{"compound": "atomic N adsorbed on fluorinated wurtzite ZnO(10-10), with 11.9 F per nm²", "system": "surface concentration 0.75E14 cm-2", "method": "r2SCAN+rVV10", "remark": "not checked against measurements; the surface is metastable, as it has a lower form; a bond of the surface opens", "adsorption energy (negative if bound) [eV]": -1.66, "adsorption energy (against half a free N2 molecule) [eV]": 3.13}
{"compound": "W(CO)₆ adsorption on chlorinated monoclinic HfO₂(1̄11) bearing 2.3 μ1-Cl and 6.9 μ2-Cl per nm²", "system": "not dissociated, surface concentration 0.76E14 cm-2", "method": "ωB97M-V//r2SCAN+rVV10", "remark": "not checked against measurements", "adsorption energy (negative if bound) [eV]": -0.55}
{"compound": "CO₂ on unpassivated Cu₂O(111)", "system": "not dissociated, surface concentration 0.81E14 cm-2", "method": "ωB97M-V//r2SCAN+rVV10", "remark": "distant slab atoms move, so it may depend on the cell's size; the surface is metastable, as it has a lower form", "adsorption energy (negative if bound) [eV]": -0.44}
{"compound": "O₂/monolayer WS₂, freestanding", "system": "not dissociated, surface concentration 0.72E14 cm-2", "method": "HSE06-D3//r2SCAN+rVV10", "remark": "not checked against measurements", "adsorption energy (negative if bound) [eV]": -0.12}